First-principles data

## bare W(110), reaction HfCp(NMe2)3 → C11H22HfN3* + H* (by C-H scission; HfCp(NMe2)3 = (cyclopentadienyl)tris(dimethylamido)hafnium) at a full inhibitor layer of trimethoxy(phenyl)silane (bound by SiPh(OMe)3 → SiC9H13O3* + ½ H2; 1.3 per nm²), less one molecule per cell,, 1.48 nm² cell, gas at 10 Pa
transition-state theory on r²SCAN+rVV10 results
remark: not checked against measurements; a spectator ligand has slipped on or left its metal; an unconfirmed saddle; assumes that the H is carried off; with estimated vibrations
log10 of the net rate per site in s⁻¹, ignoring competing reactions (150 °C): 4.1
log10 of the net rate per site in s⁻¹, ignoring competing reactions (250 °C): 4.1
log10 of the net rate per site in s⁻¹, ignoring competing reactions (350 °C): 4.0

## bare (0001) face of ruthenium, reaction Ru(chd)(CO)3 → Ru(chd)(CO)3* (between the inhibitors; Ru(chd)(CO)3 = tricarbonyl(1,3-cyclohexadiene)ruthenium) at a full inhibitor layer of ethanol (bound by EtOH → C2H5O* + ½ H2; 5.7 per nm²), less one molecule per cell,, 1.57 nm² cell, gas at 10 Pa
transition-state theory on rev-vdW-DF2//r²SCAN+rVV10 results
remark: not checked against measurements; from a constrained structure, not a true saddle; other bonds change too; the top may be a constrained point on the way into the layer; with estimated vibrations
log10 of the net rate per site in s⁻¹, ignoring competing reactions (150 °C): -11.2
log10 of the net rate per site in s⁻¹, ignoring competing reactions (250 °C): -9.7
log10 of the net rate per site in s⁻¹, ignoring competing reactions (350 °C): -8.7

## bare Mo(110), reaction Mo(PhEt)2 → Mo(PhEt)* + PhEt* (Mo(PhEt)2 = bis(ethylbenzene)molybdenum) at a full inhibitor layer of butanal (bound by butanal → C4H7O* + ½ H2; 5.9 per nm²), 1.54 nm² cell, gas at 10 Pa
transition-state theory on r²SCAN+rVV10 results
remark: not checked against measurements; a surface atom is drawn up, over an unknown barrier; from a constrained structure, not a true saddle; the final products' energy is unknown; with estimated vibrations
log10 of the net rate per site in s⁻¹, ignoring competing reactions (150 °C): -94.5
log10 of the net rate per site in s⁻¹, ignoring competing reactions (250 °C): -76.6
log10 of the net rate per site in s⁻¹, ignoring competing reactions (350 °C): -64.4

## amorphous Si3N4 with 4.3 NH2 and 4.3 NH per 100 Å² of surface, reaction [C4H11N]* + HfCl4 → [C4H11N]·HfCl4 at a full inhibitor layer of butylamine (bound by BuNH2 → C4H11N*; 1.7 per nm²), less one molecule per cell,, 1.16 nm² cell, gas at 10 Pa
transition-state theory on HSE06-D3(BJ)//r²SCAN+rVV10 results
remark: not checked against measurements; its edge-sharing tetrahedra may be unusually reactive; one patch of a glass that a learned potential made; the reference layer relaxed to a lower form; the slab has a lower form; with estimated vibrations
log10 of the net rate per site in s⁻¹, ignoring competing reactions (150 °C): -23.5
log10 of the net rate per site in s⁻¹, ignoring competing reactions (250 °C): -15.0
log10 of the net rate per site in s⁻¹, ignoring competing reactions (350 °C): -9.2

## bare (111) face of copper, reaction Ru(tmm)(CO)3 → Ru(CO)3* + tmm* (Ru(tmm)(CO)3 = tricarbonyl(trimethylenemethane)ruthenium) at a full inhibitor layer of benzotriazole (bound by benzotriazole → C6H4N3* + ½ H2; 4.7 per nm²), 1.48 nm² cell, gas at 10 Pa
transition-state theory on optB88-vdW//r²SCAN+rVV10 results
remark: not checked against measurements; a surface atom is drawn up, over an unknown barrier; from a constrained structure, not a true saddle; its electronic state is in doubt; the final products' energy is unknown; with estimated vibrations
log10 of the net rate per site in s⁻¹, ignoring competing reactions (150 °C): -36.1
log10 of the net rate per site in s⁻¹, ignoring competing reactions (250 °C): -29.3
log10 of the net rate per site in s⁻¹, ignoring competing reactions (350 °C): -24.6

## methylated amorphous SiO2 (a model of SiOCH), with 2.8 Si-CH3 and 1.4 OH per nm², reaction O-[C3H9Si]* + Ru(EtCp)(dmpd) → O-Ru(EtCp)* + [C3H9Si]dmpd (Ru(EtCp)(dmpd) = (2,4-dimethylpentadienyl)(ethylcyclopentadienyl)ruthenium) at a full inhibitor layer of (dimethylamino)trimethylsilane (bound by SiMe3(NMe2) + H* → SiC3H9* + C2H7N; 0.7 per nm²), 1.45 nm² cell, gas at 10 Pa
transition-state theory on r²SCAN+rVV10 results
remark: not checked against measurements; one patch of a glass that a learned potential made; the slab may have a lower form; with estimated vibrations
log10 of the net rate per site in s⁻¹, ignoring competing reactions (150 °C): -32.0
log10 of the net rate per site in s⁻¹, ignoring competing reactions (250 °C): -26.2
log10 of the net rate per site in s⁻¹, ignoring competing reactions (350 °C): -22.2

## unpassivated, adsorbate-free p(2x2) Si(100) with asymmetric surface dimers, reaction PH2(tBu) → PH2* + tBu* (PH2(tBu) = (tert-butyl)phosphine), 1.18 nm² cell, gas at 10 Pa
transition-state theory on HSE06-D3(BJ)//r²SCAN+rVV10 results
remark: r2SCAN+rVV10 missed its lab check on sticking probabilities; a higher saddle may lie on the way; a lower path may exist; with estimated vibrations
log10 of the net rate per site in s⁻¹, ignoring competing reactions (150 °C): -7.9
log10 of the net rate per site in s⁻¹, ignoring competing reactions (250 °C): -3.9
log10 of the net rate per site in s⁻¹, ignoring competing reactions (350 °C): -1.2
log10 of the net rate per site in s⁻¹, ignoring competing reactions (450 °C): 0.5

## a-HfO2 slab with 6.7 surface OH per nm², reaction butanal → butanal* (bound by its C and its O), 1.19 nm² cell, gas at 10 Pa
transition-state theory on ωB97M-V//r²SCAN+rVV10 results
remark: r2SCAN+rVV10 missed its lab check on sticking probabilities; one patch of a glass that a learned potential made; the product can fall back, so it assumes a further step that takes 1 s; with estimated vibrations
log10 of the net rate per site in s⁻¹, ignoring competing reactions (150 °C): -4.3
log10 of the net rate per site in s⁻¹, ignoring competing reactions (250 °C): -5.5
log10 of the net rate per site in s⁻¹, ignoring competing reactions (350 °C): -6.8
log10 of the net rate per site in s⁻¹, ignoring competing reactions (450 °C): -7.7